First-principles data

Q: What does DD-r²SCAN give for a defect pair of a lithium-on-gallium substitution and an oxygen vacancy defect in beta-Ga2O3 (on the Ga site with 6 O neighbours at a mean 2.00 Å and the O site with 3 Ga neighbours at a mean 1.87 Å, net spin 1 μB at charge -1 and 0 μB at charge -2, in a metastable form at charge -1) (remark: one charge is never the lowest (negative U))?
A: The (-2/-1) defect level above the top of the valence band is 3.37 eV and the (-2/-1) defect level below the bottom of the conduction band is 2.17 eV.

Task: estimate the HSE06 result for P on Si's site in β-Si3N4 [P63/m] (remark: a charge may not be stable; an unsure finite-size correction; the carriers may be the host's own; the host's gap may be too narrow; this method missed its lab check).
Answer: (-5/-3) defect level above the top of the valence band 5.75 eV and (-5/-3) defect level below the bottom of the conduction band 0.01 eV

Task: estimate the HISS result for iron at an interstitial site in monoclinic HfO2 [P21/c] (net spin 4 μB at charge +2 and 3 μB at charge +1) (remark: this method missed its lab check).
Answer: (+1/+2) defect level above the top of the valence band 4.09 eV and (+1/+2) defect level below the bottom of the conduction band 2.48 eV

Q: What does r²SCAN with HSE06 band edges give for vanadium (V, which isn't a vacancy) on Pb's site in Pb2ZrTiO6 [R3m] (on the 3a site with 9 O neighbours at a mean 2.77 Å) (remark: less sure for a partly filled d or f shell; the host's gap is unsure; this method missed its lab check)?
A: The (+1/+3) defect level above the top of the valence band is 1.98 eV, the (+1/+3) defect level below the bottom of the conduction band is 1.90 eV, the (0/+1) defect level above the top of the valence band is 2.48 eV and the (0/+1) defect level below the bottom of the conduction band is 1.40 eV.